{"formula": "rhombohedral nickel carbide", "case": "Al-on-Ni substitution, 16.7% Al substitution", "xc": "r²SCAN", "lattice constant a [Å]": 4.623, "lattice constant c [Å]": 12.96, "mean distance from the doped site to its 2 nearest neighbours [Å]": 2.074, "change in volume per atom [%]": 4.535}
{"formula": "tetragonal Co3AgCu3", "sg": "I4mm, no. 107", "xc": "r²SCAN", "lattice constant a [Å]": 2.601, "lattice constant c [Å]": 25.02}